Simulation summary

Y₂Co₂SiGe in Imma, No. 74 by HSE12s => transverse acoustic velocity v_T in polycrystalline form 3.376 km s⁻¹, Debye temperature derived from elastic moduli 425.7 K
Tl₃NbO₄ in Imm2, No. 44, at 2 GPa by r2SCAN => computed min. direct gap 3.065 eV
MgV₂O₆ in C2/m, No. 12, -1.2% uniaxial strain along [100] by r2SCAN => static refractive index n(0) averaged over directions 1.982
Cd₂SnGeP₄ in I4̄, No. 82, +2.4% biaxial strain in the (100) plane by PBEsol => energy relative to the unstrained structure 7.489 meV atom⁻¹, average in-plane stress (tensile positive) 2.077 GPa
B₃N₂P in C222, No. 21 by PET-MAD-S 1.6 (machine-learned potential) => lowest optical phonon frequency at Γ (imaginary shown as negative) 357.0 cm⁻¹, mean phonon thermal conductivity κ_ph at a temperature of 300 K 58.02 W/(m·K), κ_l,avg (300 K, no isotope scattering) 60.29 W/(m·K)
Cu₂SiO₃ in Cmc2₁, No. 36, +1.6% biaxial strain in the (100) plane, other dimensions held by HSE06+D3(BJ) (remark: without LO-TO splitting) => highest Γ-point phonon frequency 1115 cm⁻¹
Y₄HfZrN₆ in C2/m, No. 12, -3.6% biaxial strain in the (001) plane by r2SCAN+SOC => volume per atom 12.8 A^3/atom
MgTaVO2F8 in Cm by HSE06+D3(BJ) => incompressibility 26 GPa
Cs₄Ca₂Te₃S in Cm, No. 8, +4.5% shear strain between [001] and [010] by LDA => computed min. direct gap 2.477 eV
D022 VNi₃, +1.5% biaxial strain in the (001) plane, other dimensions held by HSE06 => electronic DOS in a window of about ±0.2 eV centered on the Fermi energy 0.364 states/eV per atom, average band velocity magnitude at E_F 4.530 10⁵ m/s, energy relative to the unstrained structure 7.795 meV atom⁻¹, average in-plane stress (tensile positive) 7.449 GPa
InGe₂ in C2/m, No. 12 by PBEsol => lattice parameter along the a axis 4.590 Å, cell length b 4.674 Å, cell parameter along the c axis 6.212 Å, D_calc 6.916 g/cm³, mean distance to the closest neighbouring atom 2.873 Å, interaxial angle β in the conventional cell 110.4 deg
Ga3PSb2 in I-4m2 by PBEsol => lowest optical phonon frequency at Γ (imaginary shown as negative) 48.48 cm⁻¹, mean phonon thermal conductivity κ_ph at a temperature of 300 K 16.37 W/(m·K), lattice contribution to the thermal conductivity normal to the c axis at 300 K 17.72 W/(m·K), κ_l,avg (300 K, no isotope scattering) 16.72 W/(m·K)
KLaSTe in R3m, No. 160 by PBEsol => volume per atom 32.6 A^3/atom
AuInS2 in R-3m by PBEsol => G_Hill 14.61 GPa, VRH Young's modulus 40.85 GPa, stiffness matrix element C11 74.61 GPa, stiffness matrix element C12 36.33 GPa, stiffness matrix element C13 57.23 GPa
B2 NiMn, -0.8% uniaxial strain along [110] by HSE06 => computed band gap 0.00 eV; vs lab value: unstrained NiMn (L1_0, P4/mmm): band gap = 0 eV (a metal, no gap)
W₂Mo₂S₇Se in P3m1, No. 156, +1.5% biaxial strain in the (0001) plane by HSE06+D3(BJ) => volume per atom 17.4 A^3/atom
TiV2Sb in Ama2 by revTPSS => computed band gap 0.00 eV
CsNa2P in R3m by r2SCAN => heat of formation -0.39 eV per atom
LuAgSe₂ in P2/m, No. 10 by r2SCAN => computed band gap 1.82 eV
Ta₂Cu in I4/mmm, No. 139 by PET-OMat-S (machine-learned potential) (remark: doubtful: the cell is unstable against strain in DFT) => stiffness matrix element C11 242.6 GPa, stiffness matrix element C12 124.1 GPa, stiffness matrix element C13 141.4 GPa, stiffness matrix element C33 219.6 GPa, stiffness matrix element C44 59.19 GPa
In₃GaP₃Sb in Pmm2, No. 25 by HSE06 => incompressibility 64 GPa
Cd₂BiSbO₆ in R3̄, No. 148 by r2SCAN+D3(BJ) => static relative permittivity 44.1
SrAu₃ in R3̄m, No. 166, on the lattice of SrZn3 by WC => electronic DOS in a window of about ±0.2 eV centered on the Fermi energy 0.253 states/eV per atom, average band velocity magnitude at E_F 7.660 10⁵ m/s
SrAg₂P₂ in I4/mmm, No. 139 by r2SCAN => electronic DOS in a window of about ±0.2 eV centered on the Fermi energy 0.306 states/eV per atom, direction-averaged Drude plasma frequency 2.558 eV, basal-plane Drude plasma energy ħω_p 2.193 eV, c-axis Drude plasma frequency 3.165 eV, direction-averaged ρλ 34.73 10⁻¹⁶ Ω m², in-plane ρλ product 52.70 10⁻¹⁶ Ω m²
Rb2InBiI6 in R-3 by PBEsol => stiffness matrix element C33 13.35 GPa, stiffness matrix element C44 6.81 GPa, Voigt-Reuss-Hill Poisson ratio ν_VRH 0.357, polycrystalline longitudinal sound velocity 2.017 km s⁻¹, transverse acoustic velocity v_T in polycrystalline form 0.951 km s⁻¹, Debye temperature derived from elastic moduli 88.65 K
CaF2-type NiSi₂, +2% uniaxial strain along [110] by HSE06 => computed band gap 0.00 eV
Mg₂In in P6̄2m, No. 189 by HSE06 (remark: doubtful) => electronic DOS in a window of about ±0.2 eV centered on the Fermi energy 0.290 states/eV per atom
LaSi₂NbO₈ in I4̄m2, No. 119 by PBEsol => G_Hill 66.70 GPa, VRH Young's modulus 178.6 GPa, stiffness matrix element C11 334.3 GPa, stiffness matrix element C12 51.79 GPa, stiffness matrix element C13 123.4 GPa
ScGe2GaSeS4 in Cm, on the lattice of ScGe2SbSeS4 by M05 => computed min. direct gap 2.075 eV
AlGe2Sb in I-42d, on the lattice of GaGe2Sb by MS2 => computed min. direct gap 0.666 eV
Ni₅Pb in Cmmm, No. 65 by r2SCAN => electronic DOS in a window of about ±0.2 eV centered on the Fermi energy 1.062 states/eV per atom, electron spin polarization in an energy window around E_F -63.93 %, maximum local spin moment 0.573 μB
ZrRhAs in F-43m by r2SCAN+D3(BJ)-ATM => relative permittivity ε_r (electronic contribution, averaged over directions) 15.30, static refractive index n(0) averaged over directions 3.912, extraordinary minus ordinary refractive index 0.000